DFT results

tetragonal SrRh2SnAs in P4/nmm; DFT (r2SCAN); ρλ product along the least favorable axis: 26.0 ×10⁻¹⁶ Ω m²
rhombohedral SrNi2IrGa4 in R-3m; DFT (r2SCAN); ρλ product along the least favorable axis: 44.4 ×10⁻¹⁶ Ω m²
tetragonal MgZr2Ag in P4mm; DFT (r2SCAN); ρλ product along the least favorable axis: 17.8 ×10⁻¹⁶ Ω m²
Pd7Cu4Sn in P-3m1; DFT (r2SCAN); ρλ product along the least favorable axis: 12.4 ×10⁻¹⁶ Ω m²
Ba2MoN3 in Cmce; DFT (r2SCAN); ρλ product along the least favorable axis: 103 ×10⁻¹⁶ Ω m²
orthorhombic ScBC in Immm; DFT (r2SCAN); ρλ product along the least favorable axis: 29.2 ×10⁻¹⁶ Ω m²
hexagonal YIn2 in P6/mmm; DFT (r2SCAN); ρλ product along the least favorable axis: 19.4 ×10⁻¹⁶ Ω m²
tetragonal Pd3Pt4In in I4/mmm; DFT (r2SCAN); ρλ product along the least favorable axis: 16.3 ×10⁻¹⁶ Ω m²; spin polarization of the current: -1 %
rhombohedral Mg2Ni3In2 in R-3m; DFT (r2SCAN); ρλ product along the least favorable axis: 17.2 ×10⁻¹⁶ Ω m²
HfV2Fe9 in R-3m; DFT (r2SCAN); ρλ product along the least favorable axis: 24.1 ×10⁻¹⁶ Ω m²; spin polarization of the current: 65 %
LaCo5P2 in Immm; DFT (r2SCAN); ρλ product along the least favorable axis: 22.3 ×10⁻¹⁶ Ω m²; spin polarization of the current: 16 %
monoclinic Pd8SbP2 in C2/m; DFT (r2SCAN); ρλ product along the least favorable axis: 19.6 ×10⁻¹⁶ Ω m²
orthorhombic Y2AgIn2 in Amm2; DFT (r2SCAN); ρλ product along the least favorable axis: 18.4 ×10⁻¹⁶ Ω m²
tetragonal Ta5As4 in I4/m; DFT (r2SCAN); ρλ product along the least favorable axis: 41.9 ×10⁻¹⁶ Ω m²
orthorhombic Sr2Cu5Ge3 in Ibam; DFT (r2SCAN); ρλ product along the least favorable axis: 26.4 ×10⁻¹⁶ Ω m²
tetragonal YC2 in I4/mmm; DFT (r2SCAN); ρλ product along the least favorable axis: 12.4 ×10⁻¹⁶ Ω m²
SnBiAs2 in R-3m; r2SCAN+rVV10; ρλ product along the least favorable axis: 11.0 ×10⁻¹⁶ Ω m²
rhombohedral Ba4MgIn2 in R-3m; DFT (r2SCAN); ρλ product along the least favorable axis: 42.5 ×10⁻¹⁶ Ω m²
monoclinic GaAlBi in P21/m; DFT (r2SCAN); ρλ product along the least favorable axis: 18.2 ×10⁻¹⁶ Ω m²
Sc8Ru2Pt in Imm2; DFT (r2SCAN); ρλ product along the least favorable axis: 57.0 ×10⁻¹⁶ Ω m²
orthorhombic Zr3TaN2 in Cmcm; DFT (r2SCAN); ρλ product along the least favorable axis: 24.8 ×10⁻¹⁶ Ω m²
Zr4ON3 in Cmmm; DFT (r2SCAN); ρλ product along the least favorable axis: 14.5 ×10⁻¹⁶ Ω m²
RuSn2 in I4/mcm; DFT (r2SCAN); ρλ product along the least favorable axis: 13.7 ×10⁻¹⁶ Ω m²
Sr2Ca5Sn3N2 in Cmmm; DFT (r2SCAN); ρλ product along the least favorable axis: 360 ×10⁻¹⁶ Ω m²
orthorhombic Ca3SnBi4 in Pmn21; r2SCAN+rVV10; ρλ product along the least favorable axis: 71.8 ×10⁻¹⁶ Ω m²
rhombohedral Ba2Pd6BSb in R-3m; DFT (r2SCAN); ρλ product along the least favorable axis: 31.3 ×10⁻¹⁶ Ω m²
orthorhombic Y5Al2Bi2 in Cmce; r2SCAN+rVV10; ρλ product along the least favorable axis: 177 ×10⁻¹⁶ Ω m²; spin polarization of the current: 57 %
monoclinic Ba2Cu in C2/m; DFT (r2SCAN); ρλ product along the least favorable axis: 35.8 ×10⁻¹⁶ Ω m²; spin polarization of the current: -1 %
polarite (PdBi); DFT (r2SCAN); ρλ product along the least favorable axis: 15.5 ×10⁻¹⁶ Ω m²
Ho7Rh3 in P63mc; DFT (r2SCAN); ρλ product along the least favorable axis: 77.1 ×10⁻¹⁶ Ω m²
tetragonal NbPt2Zn in P4/mmm; DFT (r2SCAN); ρλ product along the least favorable axis: 12.7 ×10⁻¹⁶ Ω m²
tetragonal MgZr2In in I4/mmm; DFT (r2SCAN); ρλ product along the least favorable axis: 27.5 ×10⁻¹⁶ Ω m²